Simulation summary

compound	space group	system	functional	remark	result
orthorhombic Rh1 Si1 Ti1	Pnma, no. 62	DFT-r2SCAN optimised structure, b$_{0}$ < a$_{0}$ < c$_{0}$	r²SCAN	-	specific Sharvin conductance, (111) plane 0.489 ×10¹⁵ S/m²
D019 MoRh$_{3}$	P6$_{3}$/mmc, no. 194	DFT-r2SCAN optimised crystal structure	LAK	-	specific Sharvin conductance, (0001) plane 0.867 ×10¹⁵ S/m²; specific Sharvin conductance, (10$\bar{1}$0) plane 0.748 ×10¹⁵ S/m²; specific Sharvin conductance, (11$\bar{2}$0) plane 0.752 ×10¹⁵ S/m²; specific Sharvin conductance, (10$\bar{1}$1) plane 0.885 ×10¹⁵ S/m²
AgCd	Pm-3m	r2SCAN structure	HSE	the lattice has imaginary phonons at 295 K in one or more functionals	specific Sharvin conductance, (001) plane 0.819 ×10¹⁵ S/m²; specific Sharvin conductance, (110) plane 0.797 ×10¹⁵ S/m²; specific Sharvin conductance, (111) plane 0.848 ×10¹⁵ S/m²
IrIn3	Pnma	r2SCAN structure, axes c < a < b	LAK	-	specific Sharvin conductance, (111) plane 0.327 ×10¹⁵ S/m²
cubic Ca3 Ge4 Ir4	I$\bar{4}$3m, no. 217	DFT-r2SCAN optimised crystal structure	LAK	-	specific Sharvin conductance, (001) plane 0.245 ×10¹⁵ S/m²; specific Sharvin conductance, (110) plane 0.247 ×10¹⁵ S/m²; specific Sharvin conductance, (111) plane 0.249 ×10¹⁵ S/m²
tetragonal Au1 Hf1	P4/nmm, no. 129	DFT-r2SCAN optimised crystal structure	r2SCAN + spin-orbit coupling	-	specific Sharvin conductance, (001) plane 0.345 ×10¹⁵ S/m²; specific Sharvin conductance, (100) plane 0.568 ×10¹⁵ S/m²; specific Sharvin conductance, (110) plane 0.546 ×10¹⁵ S/m²; specific Sharvin conductance, (101) plane 0.536 ×10¹⁵ S/m²; specific Sharvin conductance, (111) plane 0.522 ×10¹⁵ S/m²
Y5Si3H	P63/mcm	r2SCAN structure	HSE	a lower, magnetic state may exist	specific Sharvin conductance, (0001) plane 0.285 ×10¹⁵ S/m²; specific Sharvin conductance, (10$\bar{1}$0) plane 0.161 ×10¹⁵ S/m²; specific Sharvin conductance, (11$\bar{2}$0) plane 0.162 ×10¹⁵ S/m²; specific Sharvin conductance, (10$\bar{1}$1) plane 0.242 ×10¹⁵ S/m²
hexagonal P1 Ru1 Ti1	P$\bar{6}$2m, no. 189	DFT-r2SCAN optimised crystal structure	LAK	-	specific Sharvin conductance, (0001) plane 0.707 ×10¹⁵ S/m²; specific Sharvin conductance, (10$\bar{1}$0) plane 0.326 ×10¹⁵ S/m²; specific Sharvin conductance, (11$\bar{2}$0) plane 0.324 ×10¹⁵ S/m²; specific Sharvin conductance, (10$\bar{1}$1) plane 0.628 ×10¹⁵ S/m²